First-principles data

At the r2SCAN meta-GGA level, a (101)-oriented surface of tetragonal LaZnPO (space group #129) (10.9-Å-thick slab) shows a CBM depth below vacuum of 1.57 eV.
At the r2SCAN meta-GGA level, a (110) film of SrCaMgP2 (about 8 Å thick (on the ordered crystal's own axes), with Hg for the outermost Ca) shows a CBM depth below vacuum of 2.86 eV.
At the HSE06 hybrid DFT level, a (100)-oriented surface of monoclinic magnesium zinc oxide MgZn3O4 (space group #12) (11.0-Å-thick slab) shows a CBM depth below vacuum of 3.50 eV.
According to rev-vdW-DF2, a (10-10)-oriented surface of hexagonal lead cadmium selenide PbCdSe2 (space group #186) (11.0-Å-thick slab) has a CBM depth below vacuum of 4.21 eV.
According to PBEsol+D3(BJ), a (11-20)-oriented surface of rhombohedral cesium strontium bromide CsSrBr3 (space group #161) (12.5-Å-thick slab) has a CBM depth below vacuum of 2.01 eV.
At the HSE06 hybrid DFT level, a (100)-oriented surface of monoclinic cadmium mercury oxide Cd4HgO5 (space group #12) (14.4-Å-thick slab) shows a CBM depth below vacuum of 4.59 eV.
At the HSE12 level, a (110)-oriented surface of orthorhombic HgGeSe (space group #31) (13.3-Å-thick slab) shows a CBM depth below vacuum of 4.41 eV.
According to r2SCAN meta-GGA, a (100)-oriented surface of orthorhombic cadmium zinc selenide CdZnSe2 (space group #31) (8.2-Å-thick slab) has a CBM depth below vacuum of 3.88 eV.
At the HSE06 hybrid DFT level, the (100) surface of Rb2SiH5F (space group I4mm) (8.6 Å film) shows a CBM depth below vacuum of 1.41 eV.
According to DFT (PBEsol), a (100)-oriented surface of monoclinic lithium barium aluminum sulfide LiBa2AlS4 (space group #11) (13.7-Å-thick slab) has a CBM depth below vacuum of 3.39 eV.
According to r2SCAN meta-GGA, a (100)-oriented surface of tetragonal cesium chloride CsCl2 (space group #139) (9.4-Å-thick slab) has a CBM depth below vacuum of 4.13 eV.
According to r2SCAN+rVV10, a 2D sheet of rhombohedral magnesium gallium telluride MgGa2Te4 (space group #166) (1 ML) has a CBM depth below vacuum of 4.19 eV.